Calculated properties

[r2SCAN+rVV10] LiAg2NbSe4 [P-42m]: DOS effective mass md* of the conduction band = 2.1 m_e, conduction-band effective DOS at 300 K = 7.5e+19 per cm³, gap to the next-higher conduction band = 0.40 eV, hole eff. mass = 0.74 m_e, hole DOS mass mdh = 1.2 m_e, valence band effective density of states Nv at 300 K = 3.2e+19 per cm³
[r2SCAN meta-GGA] TiNb3Ga2N2 [P3m1]: distance between the nearest titanium and nitrogen atoms = 2.06 angstrom, distance between the nearest niobium and nitrogen atoms = 2.19 angstrom, distance between the nearest titanium and gallium atoms = 2.76 angstrom, distance between the nearest niobium and gallium atoms = 2.81 angstrom
[r2SCAN+rVV10] In2GaBi [P4/mmm]: gallium 4p occupation number per atom = 1.6, bismuth 6s occupation number per atom = 1.8, bismuth 6s band centre (filled states only, Fermi level at zero) = -10.57 eV, bismuth 6p occupation number per atom = 3.0, bismuth 6p band centre (filled states only, Fermi level at zero) = -2.98 eV
[r2SCAN+U shifted to the HSE06 gap] perovskite TlCrO3: index of refraction along a at a wavelength of 589 nm = 2.74, nb(589 nm) = 2.79, nc(589 nm) = 2.78
[r2SCAN meta-GGA] CaTi5O11 [Pnma]: average net Bader charge per Ca atom = 1.64 e, average net Bader charge per Ti atom = 2.35 e, average net Bader charge per O atom = -1.22 e
[r2SCAN meta-GGA] NiRhCu2 [C2/m]: real dielectric function ε1(633 nm) = -12, ε2 at 633 nm = 20
[r2SCAN meta-GGA] Ag5AuGa2 [Immm]: average net Bader charge per Ag atom = -0.04 e, average net Bader charge per Au atom = -0.41 e, average net Bader charge per Ga atom = 0.31 e
[r2SCAN shifted to the HSE06 gap] monoclinic lanthanum disulphide: long-wavelength index of refraction = 2.72, optical dielectric constant = 7.39, optical constant n at 589 nm = 2.98, optical anisotropy Δn in the long-wavelength limit = 0.276, birefringence Δn at 589 nm = 0.450, direct absorption edge (α = 1 μm⁻¹) = 2.70 eV
[r2SCAN meta-GGA] Ag3Ga [Imm2]: imaginary part of the dielectric constant due to interband transitions at 0.5 eV = 65, imaginary part of the dielectric constant due to interband transitions at 0.75 eV = 35, imaginary part of the dielectric constant due to interband transitions at 1 eV = 31, imaginary part of the dielectric constant due to interband transitions at 1.25 eV = 24, imaginary part of the dielectric constant due to interband transitions at 1.5 eV = 22, imaginary part of the dielectric constant due to interband transitions at 2 eV = 16
[r2SCAN meta-GGA] Ba2Ag5In4 [Fmmm]: 450 nm reflectance = 57 %, 550 nm reflectance = 62 %, 633 nm reflectance = 63 %, 650 nm reflectance = 64 %
[r2SCAN meta-GGA] Ta3P6TeO24 [R3]: in-plane (ab) hole effective mass = 14 m_e, hole mass parallel to the c-axis = 7.3 m_e
[r2SCAN meta-GGA] Y2Co2SnGeC [Cm]: formation energy from the elements = -0.52 eV/atom
[HSE06 hybrid DFT] RbYMnWO6 [P21]: calculated E_gap = 3.42 eV
[r2SCAN+U shifted to the HSE06 gap] Li2NiNpO6 [P1]: calculated absorption onset energy minus bandgap = 0.18 eV, direct absorption edge (α = 10 μm⁻¹) = 2.24 eV, direct-transition absorption coefficient α(589 nm) = 2.0 per μm, ideal solar cell efficiency for a 0.5 μm thick absorber with direct absorption only = 23.3 %
[r2SCAN+U] Mn2SnF6 [C2/m]: absolute local spin moment on Mn including SOC = 4.21 Bohr magnetons
[r2SCAN+rVV10] C5H3BrOS [P21/c]: formation energy from the elements = -0.06 eV/atom
[r2SCAN+rVV10] NH4AgWS4 [I-4]: silver 4d occupation number per atom = 9.7, centre of gravity of the occupied Ag 4d states with respect to the top of the valence band = -3.62 eV, tungsten 5d occupation number per atom = 4.2, centre of gravity of the occupied W 5d states with respect to the top of the valence band = -3.31 eV, nitrogen 2p occupation number per atom = 4.2, centre of gravity of the occupied N 2p states with respect to the top of the valence band = -9.21 eV
[r2SCAN meta-GGA] Zr3Co8Zn [R3m]: g(EF) = 1.02 per eV per atom
[r2SCAN shifted to the HSE06 gap] PaNS [P4/nmm]: ordinary refractive index at 589 nm = 4.17, nc(589 nm) = 4.03
[r2SCAN meta-GGA] Au3Sb2 [Ibam]: Sb-site Vzz = -7.61 ×10²¹ V/m², electric field gradient asymmetry η at the antimony nucleus = 0.23, Sb NQCC (absolute value) = 99.9 MHz, highest NQR transition frequency for Sb = 29.7 MHz
[r2SCAN meta-GGA] Ba2Pt6ZnP [R-3m]: volume-normalised absorption cross-section of a small spherical particle in water over 400–700 nm = 14 μm²/μm³, volume-normalised absorption cross-section of a small spherical particle in water over 700–1350 nm = 5.7 μm²/μm³
[r2SCAN+rVV10] LiCaBi [Pnma]: Ca NQCC (absolute value) = 0.902 MHz, highest NQR transition frequency for Ca = 0.191 MHz, Bi-site Vzz = 11.1 ×10²¹ V/m², electric field gradient asymmetry η at the bismuth nucleus = 0.12, Bi NQCC (absolute value) = 114 MHz, highest NQR transition frequency for Bi = 18.9 MHz
[r2SCAN meta-GGA] V5W4Rh [P4/mmm]: resistivity–mean free path product along the worst axis = 16.5 ×10⁻¹⁶ Ω m²
[r2SCAN meta-GGA] YMgPtAu [F-43m]: average net Bader charge per Y atom = 1.78 e, average net Bader charge per Mg atom = 1.58 e, average net Bader charge per Pt atom = -1.87 e, average net Bader charge per Au atom = -1.49 e